DFT results

Calculations on the reaction Ta(CH3)2(NH2)Cl2* → Ta(CH3)2(NH)Cl2* + H* on N-terminated ε-TaN(10-11) with rev-vdW-DF2 (remark: a reactant or product has no intact minimum) yield a stretched N-H bond length in the TS geometry (bond breaking) of 1.32 Å, an abs(ν_imag) at the TS, rigid slab of 1514 cm-1, a net adsorbate charge at the transition state from Bader analysis of -0.71 e and a change in forward activation energy on including zero-point energy of -0.22 eV. With rev-vdW-DF2, we obtain for the reaction CH2NH* → CH2N* + H* on Ru(10-11) a stretched N-H bond length in the TS geometry (bond breaking) of 1.49 Å, an abs(ν_imag) at the TS, rigid slab of 1161 cm-1, a net adsorbate charge at the transition state from Bader analysis of -0.64 e and a change in forward activation energy on including zero-point energy of -0.19 eV. With rev-vdW-DF2, we obtain for the reaction NH2* → NH* + H* on N/Ti-terminated TiN(100) a stretched N-H bond length in the TS geometry (bond breaking) of 1.49 Å, an abs(ν_imag) at the TS, rigid slab of 1201 cm-1, a net adsorbate charge at the transition state from Bader analysis of -0.48 e and a change in forward activation energy on including zero-point energy of -0.13 eV. Calculations on CHNH(ads) → HCN(ads) + H(ads) on NiAl(110) with mixed Al/Ni termination with rev-vdW-DF2 yield a stretched N-H bond length in the TS geometry (bond breaking) of 1.54 Å, an abs(ν_imag) at the TS, rigid slab of 1132 cm-1, a net adsorbate charge at the transition state from Bader analysis of -1.53 e and a change in forward activation energy on including zero-point energy of -0.21 eV. Calculations on the reaction Mo((CH3)3CNH)((CH3)3CN)(NH2)* → Mo((CH3)3CNH)((CH3)3CN)(NH)* + H* on Mo/N-terminated β-Mo2N(001) with rev-vdW-DF2 yield a stretched N-H bond length in the TS geometry (bond breaking) of 1.41 Å, an abs(ν_imag) at the TS, rigid slab of 1295 cm-1, a net adsorbate charge at the transition state from Bader analysis of -0.93 e and a change in forward activation energy on including zero-point energy of -0.25 eV. Calculations on the surface reaction CH3NHC_ads → CH3NC_ads + H_ads on single-crystal Rh(111) with rev-vdW-DF2 yield a stretched N-H bond length in the TS geometry (bond breaking) of 1.48 Å, an abs(ν_imag) at the TS, rigid slab of 1238 cm-1, a net adsorbate charge at the transition state from Bader analysis of -0.20 e and a change in forward activation energy on including zero-point energy of -0.22 eV. With rev-vdW-DF2, we obtain for CH2NH(ads) → CH2N(ads) + H(ads) on Si-terminated tetragonal MoSi2(112) a stretched N-H bond length in the TS geometry (bond breaking) of 1.54 Å, an abs(ν_imag) at the TS, rigid slab of 1352 cm-1, a net adsorbate charge at the transition state from Bader analysis of -1.78 e and a change in forward activation energy on including zero-point energy of -0.17 eV. Calculations on N2H4* + I* → NH2NH* + HI* on Mo(110) with rev-vdW-DF2 yield a stretched N-H bond length in the TS geometry (bond breaking) of 2.35 Å, a dTS(H-I), forming bond of 1.77 Å, an abs(ν_imag) at the TS, rigid slab of 255 cm-1, a net adsorbate charge at the transition state from Bader analysis of -0.60 e and a change in forward activation energy on including zero-point energy of -0.24 eV. With rev-vdW-DF2, we obtain for the surface reaction NHNH_ads → NHN_ads + H_ads on single-crystal Cu(111) a stretched N-H bond length in the TS geometry (bond breaking) of 1.56 Å, an abs(ν_imag) at the TS, rigid slab of 1035 cm-1, a net adsorbate charge at the transition state from Bader analysis of -0.58 e and a change in forward activation energy on including zero-point energy of -0.20 eV. With rev-vdW-DF2, we obtain for the reaction CHNH2* → CHNH* + H* on Si-terminated ZrSi2(021) (axes c < a < b) a stretched N-H bond length in the TS geometry (bond breaking) of 1.49 Å, an abs(ν_imag) at the TS, rigid slab of 1292 cm-1, a net adsorbate charge at the transition state from Bader analysis of -1.20 e and a change in forward activation energy on including zero-point energy of -0.21 eV. Calculations on CH2C(NH)NH2(ads) → CH2C(N)NH2(ads) + H(ads) on NiSi(111) with mixed Ni/Si termination with rev-vdW-DF2 yield a stretched N-H bond length in the TS geometry (bond breaking) of 1.56 Å, an abs(ν_imag) at the TS, rigid slab of 1058 cm-1, a net adsorbate charge at the transition state from Bader analysis of -1.36 e and a change in forward activation energy on including zero-point energy of -0.21 eV.